Computed values

Crystal  Space group  Method  Shortest Nb–Nb distance [Å]  Shortest Si–Si distance [Å]  Nearest-neighbour bond length d(Ti–Si) [Å]  Nearest-neighbour bond length d(Ti–Sb) [Å]
tetragonal Ti4NbSiSb2  I4/mcm  r²SCAN  2.59  2.59  2.65  2.75